Calculated properties

compound & symmetry & measured & method & shear modulus [GPa] & Young's modulus [GPa] \\
\hline
orthorhombic SrH₂ & - & - & r²SCAN+rVV10 & 27 & 67 \\
Cu4ZrSe4 & I-42m & - & DFT-r2SCAN & 31 & 81 \\
Mn₅Co₆Al & Cmmm, orthorhombic & - & DFT-r2SCAN & 126 & 313 \\
NaBaNb₂O₆ & P4/mmm, tetragonal & - & DFT-r2SCAN & 99 & 254 \\
Na5IO6 & C2/m & - & DFT-r2SCAN & 39 & 95 \\
pyrochlore Lu₂Mn₂O₇ & - & - & DFT-r2SCAN & 126 & 318 \\
La₂Mn₂O₃S₂ & I4/mmm, tetragonal & - & DFT-r2SCAN & 47 & 119 \\
Li3Cu2O4 & C2/m & - & DFT-r2SCAN & 42 & 105 \\
MnFeAl₂ & P4/mmm, tetragonal & - & DFT-r2SCAN & 77 & 189 \\
V2WO8 & Cm & - & r²SCAN+U & 51 & 131 \\
K₂S₃ & Cmc2₁, orthorhombic & - & DFT-r2SCAN & 11 & 27 \\
K₃Ag₃Sb₂ & R3̄m, rhombohedral & - & r²SCAN+rVV10 & 12 & 31 \\
CuMg2AlSe4 & I-42m & - & DFT-r2SCAN & 22 & 59 \\
Sc₃AsN & Cmcm, orthorhombic & - & DFT-r2SCAN & 87 & 209 \\
RbKSiO₃ & C2/m, monoclinic & - & DFT-r2SCAN & 17 & 44 \\
CsK(OH)2 & I4/mcm & - & r²SCAN+rVV10 & 10 & 26 \\
Ga₂TeS₂ & I4₁md, tetragonal & - & r²SCAN+rVV10 & 24 & 57 \\
KAu₄Sn₆ & Fddd, orthorhombic & - & DFT-r2SCAN & 24 & 65 \\
NaCl-type HfC & - & shear modulus 179 GPa (ceramic, 298 K, self-bonded sintered compact), Young's modulus 430 GPa & DFT-r2SCAN & 195 & 463 \\
Mg₂Al₂Se₃S₂ & P3̄m1, trigonal & - & DFT-r2SCAN & 18 & 45 \\
ordered CaTe₀.₂S₀.₈ & I4/mmm, tetragonal & - & DFT-r2SCAN & 38 & 91 \\
zincblende FeN & F4̄3m, cubic & - & DFT-PBEsol & 78 & 215 \\
LiZnP & F4̄3m, cubic & - & DFT-r2SCAN & 57 & 135 \\
RhZn₃ & I4/mmm, tetragonal & - & DFT-r2SCAN & 49 & 132 \\
WIr₂ & Pnma, orthorhombic & - & DFT-r2SCAN & 209 & 527 \\
HfTi2C3 & Immm & - & DFT-r2SCAN & 187 & 451 \\
ThFeAl & C2/m, monoclinic & - & DFT-r2SCAN & 47 & 120 \\
Mn₁₃Fe₂ & P1̄, triclinic & - & DFT-r2SCAN & 60 & 146 \\
ScI₂Br & C2/m, monoclinic & - & r²SCAN+rVV10 & 8 & 20 \\
NaCrSi₂O₆ & C2/c, monoclinic & - & r²SCAN+U & 80 & 200 \\
HfPd7As2 & I4/mmm & - & r²SCAN+rVV10 & 45 & 123 \\
V₂₅O₃₂ & P1, triclinic & - & r²SCAN+U & 88 & 227 \\